Within r²SCAN, cubic BaAgCrTeO₆ (space group F-43m, cubic) is found to have a calculated band gap of 0.7 eV. orthorhombic Ni₃Ge₂ (space group Pmma, orthorhombic) was studied in r²SCAN, where its net moment equals 0.0 μB/atom. Within r²SCAN, orthorhombic Sc₂GaAl₅ (space group Pmmm, orthorhombic) is found to have a net moment of 0.0 μB/atom. Within r²SCAN, the monoclinic CsTlZnSiTe₄ (021) surface (space group C2/c, monoclinic) is found to have a surface energy of 0.1 J/m2. BaCa2Bi3 (space group P-62m) was studied in r²SCAN, where its logarithmic mean energy of the phonons that couple in r2SCAN equals 8.8 meV and its product of λ and the phonons' mean square energy in r2SCAN equals 30 meV². Within r²SCAN, SnBiPSe (space group R3m) is found to have a shear modulus of 25 GPa and a Young's modulus of 63 GPa. Within r²SCAN, the monoclinic LaAgTi₂O₆ (10-2) surface (space group Pc, monoclinic) is found to have a surface energy of 1.1 J/m2. Within r2SCAN with independent particles and HSE06's gap, at long wavelengths, monoclinic AlAs₃Te₆ (space group Cm, monoclinic) (gap: HSE06, wavelength: 2000, thickness: 500) is found to have a long-wave refractive index by independent particles of 4.68 and a long-wave birefringence by independent particles of 1.096.